{"formula": "clean distorted cubic-phase TaN(100)", "case": "tetrakis(dimethylamido)hafnium adsorbed on a full inhibitor layer of bis(dimethylamino)dimethylsilane (bound by SiMe2(NMe2)2 → SiC4H12N* + C2H6N*; 1.3 per nm²), surface cell area 1.54 nm²", "xc": "r²SCAN+rVV10", "remark": "its electronic state is in doubt; the ideal slab's distortion is peculiar to this cell", "d(H_ads–Ta_surf), shortest [Å]": 2.53, "height of the precursor Hf atom above the topmost heavy atom of the undisturbed layer [Å]": 2.6, "Bader charge of the adsorbate [e]": -0.02}